Simulation summary

[r2SCAN+rVV10] vacancy-ordered double perovskite Cs2TeCl6(111) surface in #225, outermost layer CsCl3, subsurface Te, from the bulk band edges: ionization energy = 6.14 eV
[DFT-HSE06] AlNb4Te4Se4(111) surface in #216, outermost layer Nb, subsurface 3 Se, from the bulk band edges: ionization energy = 4.49 eV
[DFT-HSE06] Pd(AsF6)2(001) surface in #2, outermost layer F, subsurface F, F and As, from the bulk band edges: ionization energy = 11.24 eV
[DFT-HSE06] C6H2Cl3OTl(10-1) surface in #15, outermost layer H, subsurface Cl, from the bulk band edges: ionization energy = 5.54 eV
[r2SCAN+U] barium lanthanum molybdenum oxide Ba2LaMoO6 in #12, (31-1) surface plane, outermost layer O, subsurface O and O, from the bulk band edges: ionization energy = 3.91 eV
[r2SCAN+rVV10] Cu2MgSiTe4(110) surface in #121, outermost layer a half-occupied layer of Cu, subsurface Te, from the bulk band edges: ionization energy = 5.24 eV
[DFT-r2SCAN] aluminum chromium selenide AlCr5Se8 in #216, (100) surface plane, outermost layer a half-occupied layer of Cr, subsurface 2 Se, from the bulk band edges: ionization energy = 4.98 eV
[DFT-r2SCAN] HfOS(110) surface in #198, outermost layer S, subsurface HfOS, from the bulk band edges: ionization energy = 6.78 eV